First-principles data

## AlN, Mo-for-Al substitution, charge 0, spin 1/2, about Cs symmetry, nucleus: Al with 4 N at 1.88 to 1.89 Å, 3.13 Å from the atom with the most spin, mean of 2 alike
r2SCAN on HSE06 geometries results
remark: the ground state is unsure; the isotropic part lacks core polarization
a_iso(²⁷Al): 20.0 MHz
b(²⁷Al) = (A∥ − A_iso)/2: 1.75 MHz

## sapphire (Al2O3), interstitial O neighboring a Ga-for-Al substitution, charge -1, spin 1/2, about C1 symmetry, nucleus: Al with 6 O at 1.84 to 2.04 Å, 2.73 Å from the atom with the most spin
HSE06 results
remark: this charge is never the stable one; the isotropic part lacks core polarization
a_iso(²⁷Al): -11.6 MHz
b(²⁷Al) = (A∥ − A_iso)/2: 0.72 MHz